DFT results

Task: estimate the a calculation of effective masses (r²SCAN on HSE06's structure, without spin-orbit coupling) result for CaSnB2O6 in R-3, no. 148.
Answer: mh* along the lightest direction 2.49 m_0, hole effective mass in the heaviest direction 9.55 m_0, vertical energy spacing from the valence band edge to the next band below 0.32 eV, minimum vertical separation between the two lowest conduction bands near the CBM (r2SCAN) 2.68 eV and minimum VB1–VB2 splitting over states near the VBM 0.02 eV

Q: What does a calculation of effective masses (r²SCAN on HSE06's structure, without spin-orbit coupling) give for strontium monoxide in Pm-3m, no. 221?
A: The mh* along the lightest direction is 0.97 m_0, the hole effective mass in the heaviest direction is 0.97 m_0, the vertical energy spacing from the valence band edge to the next band below is 1.22 eV, the smallest vertical gap to the next band up among states near the conduction band edge is 0.00 eV and the minimum VB1–VB2 splitting over states near the VBM is 0.00 eV.

Q: What does a calculation of effective masses (r²SCAN on HSE06's structure, without spin-orbit coupling) give for InCs2SbCl6 in Fm-3m, no. 225?
A: The mh* along the lightest direction is 0.13 m_0, the hole effective mass in the heaviest direction is 0.13 m_0, the smallest vertical gap to the next band up among states near the conduction band edge is 0.00 eV, the energy of the lowest opposite-spin conduction state above the conduction band minimum is 0.00 eV, the depth of the highest opposite-spin valence state below the valence band maximum is 0.00 eV and the r2SCAN mean effective mass m* of the heavier carrier type is 0.39 m_0.

Q: What does a calculation of effective masses (r²SCAN on HSE06's structure, without spin-orbit coupling) give for double perovskite AlSr2SbO6?
A: The mh* along the lightest direction is 1.71 m_0, the hole effective mass in the heaviest direction is 1.71 m_0, the vertical energy spacing from the valence band edge to the next band below is 0.00 eV, the smallest vertical gap to the next band up among states near the conduction band edge is 2.79 eV, the minimum VB1–VB2 splitting over states near the VBM is 0.00 eV and the energy of the lowest opposite-spin conduction state above the conduction band minimum is 0.00 eV.

Q: What does a calculation of effective masses (r²SCAN on HSE06's structure, without spin-orbit coupling) give for ZnCu2O2 in C222, no. 21?
A: The mh* along the lightest direction is 0.283 m_0, the hole effective mass in the heaviest direction is 1.918 m_0 and the vertical energy spacing from the valence band edge to the next band below is 1.17 eV.

Task: estimate the a calculation of effective masses (r²SCAN on HSE06's structure, without spin-orbit coupling) result for NaGeTaO5 in C2/c, no. 15.
Answer: mh* along the lightest direction 3.57 m_0, hole effective mass in the heaviest direction 11.23 m_0, vertical energy spacing from the valence band edge to the next band below 0.22 eV, smallest vertical gap to the next band up among states near the conduction band edge 0.46 eV and minimum VB1–VB2 splitting over states near the VBM 0.01 eV

Task: estimate the a calculation of effective masses (r²SCAN on HSE06's structure, without spin-orbit coupling) result for α-NaFeO2-type HfSrN2.
Answer: mh* along the lightest direction 0.42 m_0, hole effective mass in the heaviest direction 1.09 m_0, vertical energy spacing from the valence band edge to the next band below 0.00 eV, smallest vertical gap to the next band up among states near the conduction band edge 4.60 eV and minimum VB1–VB2 splitting over states near the VBM 0.00 eV

Task: estimate the a calculation of effective masses (r²SCAN on HSE06's structure, without spin-orbit coupling) result for spinel GeSi2N4.
Answer: mh* along the lightest direction 0.84 m_0, hole effective mass in the heaviest direction 0.84 m_0, vertical energy spacing from the valence band edge to the next band below 0.51 eV, minimum vertical separation between the two lowest conduction bands near the CBM (r2SCAN) 0.31 eV and minimum VB1–VB2 splitting over states near the VBM 0.00 eV

Task: estimate the a calculation of effective masses (r²SCAN on HSE06's structure, without spin-orbit coupling) result for AgGaSeS in I212121.
Answer: mh* along the lightest direction 0.68 m_0, hole effective mass in the heaviest direction 1.15 m_0, vertical energy spacing from the valence band edge to the next band below 0.16 eV, smallest vertical gap to the next band up among states near the conduction band edge 1.75 eV, minimum VB1–VB2 splitting over states near the VBM 0.09 eV and energy of the lowest opposite-spin conduction state above the conduction band minimum 0.00 eV

Task: estimate the a calculation of effective masses (r²SCAN on HSE06+D3's structure, without spin-orbit coupling) result for HfZrSe6 in Pm.
Answer: mh* along the lightest direction 0.20 m_0, hole effective mass in the heaviest direction 2.93 m_0, vertical energy spacing from the valence band edge to the next band below 0.35 eV, smallest vertical gap to the next band up among states near the conduction band edge 0.22 eV, minimum VB1–VB2 splitting over states near the VBM 0.14 eV and energy of the lowest opposite-spin conduction state above the conduction band minimum 0.00 eV

Q: What does a calculation of effective masses (r²SCAN on HSE06's structure, without spin-orbit coupling) give for zinc aluminate spinel?
A: The mh* along the lightest direction is 1.84 m_0, the hole effective mass in the heaviest direction is 1.84 m_0, the vertical energy spacing from the valence band edge to the next band below is 0.00 eV, the smallest vertical gap to the next band up among states near the conduction band edge is 3.28 eV, the minimum VB1–VB2 splitting over states near the VBM is 0.00 eV and the energy of the lowest opposite-spin conduction state above the conduction band minimum is 0.00 eV.

Task: estimate the a calculation of effective masses (r²SCAN on HSE06's structure, without spin-orbit coupling) result for NaMgAs in P4/nmm.
Answer: mh* along the lightest direction 0.49 m_0, hole effective mass in the heaviest direction 2.68 m_0, vertical energy spacing from the valence band edge to the next band below 0.00 eV, smallest vertical gap to the next band up among states near the conduction band edge 0.44 eV, minimum VB1–VB2 splitting over states near the VBM 0.00 eV and r2SCAN mean effective mass m* of the heavier carrier type 0.67 m_0

Task: estimate the a calculation of effective masses (r²SCAN on HSE06+D3's structure, without spin-orbit coupling) result for AlInTe2 in R3m, no. 160.
Answer: mh* along the lightest direction 0.12 m_0, hole effective mass in the heaviest direction 0.96 m_0, vertical energy spacing from the valence band edge to the next band below 0.82 eV, smallest vertical gap to the next band up among states near the conduction band edge 0.95 eV, minimum VB1–VB2 splitting over states near the VBM 0.73 eV and r2SCAN mean effective mass m* of the heavier carrier type 0.30 m_0

Q: What does a calculation of effective masses (r²SCAN on HSE06's structure, without spin-orbit coupling) give for SnCdTeO6 in R3, no. 146?
A: The mh* along the lightest direction is 7.77 m_0, the hole effective mass in the heaviest direction is 8.65 m_0, the vertical energy spacing from the valence band edge to the next band below is 0.15 eV, the smallest vertical gap to the next band up among states near the conduction band edge is 4.10 eV and the minimum VB1–VB2 splitting over states near the VBM is 0.00 eV.

Task: estimate the r²SCAN+D4 result for ZrNI in R-3m.
Answer: mh* along the lightest direction 0.53 m_0, hole effective mass in the heaviest direction 3.85 m_0, vertical energy spacing from the valence band edge to the next band below 0.00 eV and average in-plane me* 0.57 m_0

Task: estimate the a calculation of effective masses (r²SCAN on HSE06's structure, without spin-orbit coupling) result for Mg2ZnO3 in I4/mmm.
Answer: mh* along the lightest direction 0.59 m_0, vertical energy spacing from the valence band edge to the next band below 0.66 eV, smallest vertical gap to the next band up among states near the conduction band edge 4.46 eV and minimum VB1–VB2 splitting over states near the VBM 0.46 eV